DFT results

HfZr5VSb2 [Amm2]; DFT (LDA); near-Fermi-level density of states (DOS, window half-width ≈ 0.4 eV): 0.855 states/eV per atom
rhombohedral Ga2AuBa [R-3m], (11-20) face, slab thickness = 8.8 Å; DFT (r2SCAN); mean nearest-neighbour distance: 2.788 Å; slab thickness d between the centres of the outermost atoms: 7.162 Å; shortest interatomic distance: 2.576 Å
Ba3Sr2Ca [Cmmm], (100) surface, 13.3 Å film; hybrid DFT (HSE06) (remark: doubtful); near-Fermi-level density of states (DOS, window half-width ≈ 0.2 eV): 1.014 states/eV per atom
monoclinic RhCoSb4 [Pc]; DFT (r2SCAN); ΔEf: -0.30 eV per atom
triclinic SnCuF6 [P-1]; PBEsol+DMFT; largest paramagnetic-state d-shell local moment at long times: 0.970 μ_B; largest instantaneous d-shell magnetic moment: 0.987 μ_B
rhombohedral ordered In0.4Al0.6P0.6Sb0.4 [R3m], Ge_In defect (next to 1 P and 3 Sb), 1/8 substitution; OFR2 (remark: doubtful: it includes the strain energy of another functional's geometry); energy of substitution: 0.79 eV
rhombohedral Mo2VTi2 [R-3m], (0001) face, slab thickness = 9.0 Å; HSEsol (remark: doubtful: it includes the strain energy of another functional's geometry); γ_surf: 2.66 J m-2
tetragonal ZrLaGe [P4/nmm], Zr_i^{0} defect, simulation box of 24 atoms; DFT (r2SCAN); maximum change in position of a host atom: 0.354 Å
Ba4SrTe5 [R-3m], neutral Sr-on-Ba antisite (site 2 of 2), 30-atom cell, from the pure elements; hybrid DFT (HSE06) (remark: doubtful: it includes the strain energy of another functional's geometry); formation energy E_f: 0.28 eV
trigonal ordered Sr0.5Ca0.5SO4 [P-3m1], Cl_O defect (1-fold site), 1/24 substitution; MS1; net spin magnetisation per cell: 1 μ_B; largest on-site spin moment: 0.275 μ_B
MgPd2Au5 [Pbam], Ag substituting for Pd, 1 in 8; DFT (PBEsol); near-Fermi-level density of states (DOS, window half-width ≈ 0.4 eV): 0.276 states/eV per atom
orthorhombic ordered ZrHf2Se0.5S0.5 [Amm2]; DFT (PBEsol); volume: 19.0 Å^3/atom